Calculated properties

r²SCAN+rVV10 run on TiCu₂Se₃ [C222], temperature: 300 finished: lattice thermal conductivity in its best direction at 300 K by the Boltzmann equation in r2SCAN = 2.01 W/(m K), mean lattice thermal conductivity with one isotope of each element at 300 K by the Boltzmann equation in r2SCAN = 1.49 W/(m K), share of the heat-carrying phonons' scattering that is by four-phonon collisions at 300 K by the Boltzmann equation in r2SCAN = 22.8 %, free path beyond which half of the heat is carried at 300 K by the Boltzmann equation in r2SCAN = 39.6 nm, lattice thermal conductivity along a at 300 K by the Boltzmann equation in r2SCAN = 1.64 W/(m K), lattice thermal conductivity along b at 300 K by the Boltzmann equation in r2SCAN = 2.01 W/(m K)
a fit to the RPA's screening (on r²SCAN's bands) run on MgGeN₂ (magnesium germanium nitride) [I4̄2d] finished: inverse range of the screening = 1.38 Å⁻¹
r²SCAN+rVV10 run on HgAg₂SiSe₃S [Cm] finished: volume = 24.2 Å³ per atom
r²SCAN+rVV10 run on Ga8Te7Se5 [P1] finished: net magnetic moment = 0.00 μB per atom